DFT results

SCAN run on gallium antimonide (GaSb) [P3m1, trigonal], neutral gallium vacancy defect, periodic cell with 36 atoms finished: calculated gap between the highest occupied and lowest unoccupied levels = 0.000 eV
LDA run on ordered Si0.5Ge0.5 [P1, triclinic] finished: calculated gap between the highest occupied and lowest unoccupied levels = 0.197 eV